Relaxed structures from a DFT study of SiMe3(NMe2) adsorbed on fluorinated hexagonal La2O3(0001), with 15.0 F per nm²

They can include metastable forms and reference structures, such as a clean host or a free molecule. Learned potentials proposed many of the starting structures, and made any amorphous part.

A slab (C5F18H15La36NO45Si), relaxed in r2SCAN+rVV10 with the first 45 atoms held:
121
Lattice="11.7859 0 0 -5.893 10.2069 0 0 0 32" pbc="T T F"
O 1.963 1.134 5
O 5.891 1.134 5
O 9.82 1.134 5
O -0.001 4.536 5
O 3.927 4.536 5
O 7.856 4.536 5
O -1.966 7.938 5
O 1.963 7.938 5
O 5.891 7.938 5
La -0.001 2.267 5.603
La 3.928 2.267 5.603
La 7.856 2.267 5.603
La -1.965 5.67 5.603
La 1.963 5.67 5.603
La 5.892 5.67 5.603
La -3.93 9.072 5.603
La -0.001 9.072 5.603
La 3.928 9.072 5.603
O 3.926 0 7.106
O 7.855 0 7.106
O 11.784 0 7.106
O 1.962 3.402 7.106
O 5.891 3.402 7.106
O 9.82 3.402 7.106
O -0.002 6.805 7.106
O 3.926 6.805 7.106
O 7.855 6.805 7.106
La 1.96 1.131 8.585
La 5.888 1.131 8.585
La 9.817 1.131 8.585
La -0.005 4.533 8.585
La 3.924 4.533 8.585
La 7.853 4.533 8.585
La -1.969 7.936 8.585
La 1.96 7.936 8.585
La 5.888 7.936 8.585
O -0.004 2.265 9.241
O 3.924 2.265 9.241
O 7.853 2.265 9.241
O -1.968 5.668 9.241
O 1.96 5.668 9.241
O 5.889 5.668 9.241
O -3.933 9.07 9.241
O -0.004 9.07 9.241
O 3.924 9.07 9.241
O 2.005 1.106 10.952
O -2.032 7.897 10.979
O 5.874 7.996 10.976
O 9.704 1.039 11.114
O 5.893 1.279 11.123
O 3.968 4.526 11.145
O 7.938 4.48 11.144
O -0.015 4.57 11.119
O 1.98 7.904 11.13
La 0.021 2.176 11.742
La 3.818 2.258 11.665
La 7.886 2.253 11.744
La 1.97 5.632 11.746
La -1.918 5.736 11.729
La 5.971 5.789 11.725
La 3.936 8.981 11.695
La -3.931 9.092 11.725
La -0.098 9.096 11.738
O 1.737 3.017 13.173
O -0.301 7.207 13.221
O 4.461 6.741 13.265
O 0.296 0.011 13.393
O -4.068 7.27 13.372
O -2.116 10.038 13.375
O -1.311 2.869 13.524
O 1.194 9.946 13.509
F 6.214 4.401 13.71
F 4.32 2.577 14.055
F -2.163 5.341 14.25
O 1.943 5.703 14.15
F 3.659 9.203 14.161
F 7.832 2.423 14.311
La 2.178 1.213 14.758
La 0.151 4.3 14.809
La -2.087 7.808 14.755
La 1.602 7.898 14.833
La 5.842 8.147 14.771
La 3.991 4.928 14.922
La 5.913 1.007 15.073
La 9.944 1.215 15.08
F -3.91 9.164 15.637
La 7.788 4.544 15.689
F 0.227 2.1 15.841
F 2.324 3.578 15.915
F 5.937 6.013 15.925
F -0.138 6.399 15.927
F -0.274 9.002 15.874
F 3.545 7.091 15.983
F 5.874 3.231 16.133
F 7.944 0.415 16.202
F 3.917 0.949 16.285
F 9.718 3.342 16.291
F 5.174 9.782 16.31
F -3.214 6.584 16.419
H 4.187 5.709 17.792
H 4.57 3.967 17.906
H 6.985 7.41 17.969
H 8.103 2.432 18.098
H -2.152 4.343 18.417
N 7.521 4.446 18.439
H 6.387 2.656 18.471
C 4.539 4.912 18.452
C 7.393 3.001 18.708
H -2.809 5.96 18.702
C 8.843 4.903 18.922
C 6.554 7.206 18.95
H 5.629 7.784 19.034
H 3.793 4.802 19.243
Si 6.192 5.395 19.189
H 7.25 7.586 19.701
H 7.609 2.767 19.758
H 8.955 4.738 20.001
C 6.15 4.997 21.02
H 5.859 3.962 21.211
H 7.105 5.18 21.515
H 5.407 5.636 21.505

A slab (C5F18H15La36NO45Si), relaxed in r2SCAN+rVV10 with the first 45 atoms held:
121
Lattice="11.7859 0 0 -5.893 10.2069 0 0 0 32" pbc="T T F"
O 1.963 1.134 5
O 5.891 1.134 5
O 9.82 1.134 5
O -0.001 4.536 5
O 3.927 4.536 5
O 7.856 4.536 5
O -1.966 7.938 5
O 1.963 7.938 5
O 5.891 7.938 5
La -0.001 2.267 5.603
La 3.928 2.267 5.603
La 7.856 2.267 5.603
La -1.965 5.67 5.603
La 1.963 5.67 5.603
La 5.892 5.67 5.603
La -3.93 9.072 5.603
La -0.001 9.072 5.603
La 3.928 9.072 5.603
O 3.926 0 7.106
O 7.855 0 7.106
O 11.784 0 7.106
O 1.962 3.402 7.106
O 5.891 3.402 7.106
O 9.82 3.402 7.106
O -0.002 6.805 7.106
O 3.926 6.805 7.106
O 7.855 6.805 7.106
La 1.96 1.131 8.585
La 5.888 1.131 8.585
La 9.817 1.131 8.585
La -0.005 4.533 8.585
La 3.924 4.533 8.585
La 7.853 4.533 8.585
La -1.969 7.936 8.585
La 1.96 7.936 8.585
La 5.888 7.936 8.585
O -0.004 2.265 9.241
O 3.924 2.265 9.241
O 7.853 2.265 9.241
O -1.968 5.668 9.241
O 1.96 5.668 9.241
O 5.889 5.668 9.241
O -3.933 9.07 9.241
O -0.004 9.07 9.241
O 3.924 9.07 9.241
O 2.005 1.107 10.952
O -2.032 7.897 10.979
O 5.874 7.996 10.976
O 9.704 1.039 11.114
O 5.893 1.28 11.122
O 3.968 4.526 11.145
O 7.938 4.48 11.144
O -0.015 4.57 11.119
O 1.981 7.904 11.13
La 0.021 2.177 11.742
La 3.818 2.258 11.665
La 7.885 2.253 11.744
La 1.97 5.632 11.746
La -1.918 5.736 11.729
La 5.971 5.789 11.725
La 3.935 8.981 11.695
La -3.931 9.092 11.725
La -0.098 9.096 11.738
O 1.737 3.018 13.172
O -0.3 7.206 13.22
O 4.462 6.742 13.265
O 0.297 0.012 13.393
O -4.068 7.27 13.371
O -2.116 10.039 13.375
O -1.311 2.869 13.526
O 1.193 9.946 13.509
F 6.213 4.4 13.71
F 4.319 2.577 14.055
F -2.162 5.341 14.249
O 1.943 5.705 14.15
F 3.66 9.205 14.16
F 7.832 2.423 14.311
La 2.178 1.213 14.758
La 0.152 4.301 14.81
La -2.086 7.808 14.753
La 1.602 7.9 14.834
La 5.842 8.148 14.771
La 3.991 4.929 14.921
La 5.913 1.007 15.072
La 9.944 1.216 15.083
F -3.909 9.164 15.637
La 7.788 4.544 15.688
F 0.227 2.101 15.841
F 2.324 3.579 15.915
F 5.936 6.013 15.924
F -0.138 6.4 15.927
F -0.275 9.003 15.873
F 3.546 7.094 15.982
F 5.876 3.23 16.133
F 7.944 0.413 16.201
F 3.917 0.951 16.284
F 9.716 3.342 16.295
F 5.174 9.782 16.311
F -3.213 6.584 16.417
H 4.172 5.714 17.785
H 4.567 3.974 17.897
H 6.995 7.414 17.948
H 8.104 2.448 18.113
H -2.159 4.373 18.413
N 7.514 4.462 18.439
C 4.53 4.918 18.443
H 6.385 2.668 18.475
C 7.388 3.018 18.716
H -2.825 5.983 18.708
C 8.833 4.925 18.922
C 6.538 7.224 18.919
H 5.609 7.797 18.97
H 3.787 4.803 19.236
Si 6.181 5.414 19.178
H 7.212 7.62 19.682
H 7.6 2.79 19.768
H 8.948 4.754 20
C 6.137 5.035 21.012
H 5.854 4 21.213
H 7.09 5.231 21.508
H 5.388 5.673 21.489

A slab (C5F18H15La36NO45Si), relaxed in r2SCAN+rVV10 with the first 45 atoms held:
121
Lattice="11.7859 0 0 -5.893 10.2069 0 0 0 32" pbc="T T F"
O 1.963 1.134 5
O 5.891 1.134 5
O 9.82 1.134 5
O -0.001 4.536 5
O 3.927 4.536 5
O 7.856 4.536 5
O -1.966 7.938 5
O 1.963 7.938 5
O 5.891 7.938 5
La -0.001 2.267 5.603
La 3.928 2.267 5.603
La 7.856 2.267 5.603
La -1.965 5.67 5.603
La 1.963 5.67 5.603
La 5.892 5.67 5.603
La -3.93 9.072 5.603
La -0.001 9.072 5.603
La 3.928 9.072 5.603
O 3.926 0 7.106
O 7.855 0 7.106
O 11.784 0 7.106
O 1.962 3.402 7.106
O 5.891 3.402 7.106
O 9.82 3.402 7.106
O -0.002 6.805 7.106
O 3.926 6.805 7.106
O 7.855 6.805 7.106
La 1.96 1.131 8.585
La 5.888 1.131 8.585
La 9.817 1.131 8.585
La -0.005 4.533 8.585
La 3.924 4.533 8.585
La 7.853 4.533 8.585
La -1.969 7.936 8.585
La 1.96 7.936 8.585
La 5.888 7.936 8.585
O -0.004 2.265 9.241
O 3.924 2.265 9.241
O 7.853 2.265 9.241
O -1.968 5.668 9.241
O 1.96 5.668 9.241
O 5.889 5.668 9.241
O -3.933 9.07 9.241
O -0.004 9.07 9.241
O 3.924 9.07 9.241
O 2.005 1.107 10.951
O -2.033 7.897 10.978
O 5.874 7.995 10.976
O 9.705 1.039 11.115
O 5.893 1.283 11.121
O 3.97 4.528 11.149
O 7.938 4.479 11.145
O -0.015 4.569 11.118
O 1.983 7.904 11.13
La 0.022 2.177 11.742
La 3.818 2.257 11.665
La 7.886 2.251 11.748
La 1.968 5.632 11.745
La -1.917 5.736 11.73
La 5.974 5.788 11.727
La 3.937 8.982 11.698
La -3.932 9.094 11.725
La -0.097 9.097 11.736
O 1.738 3.017 13.175
O -0.303 7.21 13.213
O 4.468 6.742 13.27
O 0.301 0.011 13.396
O -4.067 7.277 13.373
O -2.112 10.042 13.369
O -1.305 2.868 13.526
O 1.204 9.957 13.498
F 6.227 4.416 13.725
F 4.329 2.583 14.051
O 1.941 5.707 14.143
F 3.669 9.198 14.165
F 7.836 2.431 14.322
F -2.166 5.34 14.255
La -2.084 7.812 14.747
La 2.181 1.214 14.756
La 0.155 4.298 14.813
La 1.611 7.903 14.832
La 5.851 8.142 14.781
La 3.997 4.937 14.912
La 5.918 1.011 15.066
La 9.949 1.214 15.082
F -3.902 9.166 15.639
La 7.798 4.543 15.718
F 0.235 2.1 15.845
F 2.333 3.589 15.919
F -0.135 6.417 15.907
F -0.271 9.008 15.863
F 5.93 6.01 15.955
F 3.535 7.071 15.99
F 7.947 0.395 16.189
F 5.867 3.238 16.152
F 3.922 0.941 16.274
F 9.733 3.346 16.282
F 5.184 9.784 16.311
F -3.21 6.587 16.424
H -1.203 5.681 17.807
H 7.187 2.34 17.994
H 5.515 4.061 18.265
N 7.593 4.364 18.48
H -3.811 7.491 18.498
H 8.838 2.65 18.553
H -1.037 4.109 18.608
H 5.988 5.745 18.552
C 7.791 2.917 18.7
C 6.195 4.71 18.819
C -1.318 5.154 18.754
Si -3.032 5.333 19.455
H -0.605 5.589 19.46
C -3.604 7.104 19.495
H 7.488 2.615 19.709
H 5.992 4.572 19.89
H -2.815 7.722 19.931
H 7.292 7.23 20.115
C 8.756 4.659 21.204
H 9.205 3.665 21.267
H 7.755 4.605 21.638
H -2.439 5.322 21.842
